With r²SCAN+rVV10, we obtain for the (211) surface of In4AsP3 (I-42m) a surface formation energy of 0.93 J m-2.
Calculations on the (100) surface of Ag2CdSnSe4 (I-4) with r²SCAN+rVV10 yield a surface formation energy of 0.54 J m-2.